Calculated properties

## amorphous InGaZnO₄ with a low mass density of 4.75 g cm⁻³, In atom (neighbours O at 2.04, 2.11, 2.15, 2.20, 2.27 and 2.56 Å; nearest metal Ga at 2.98 Å; 4.57 Å from the defect) at an O vacancy (charge +1; the missing O was bonded to 3 In; nearest metals In at 2.0 Å, In at 2.2 Å, In at 2.3 Å, Ga at 3.3 Å and Ga at 3.7 Å)
HSE06 on r2SCAN geometries results
remark: a learned potential made the glass; this form is never the stable one in HSE06
net s spin on the atom (in its PAW sphere): 0.003 electrons
net p spin on the atom (in its PAW sphere): 0.001 electrons
net d spin on the atom (in its PAW sphere): 0.000 electrons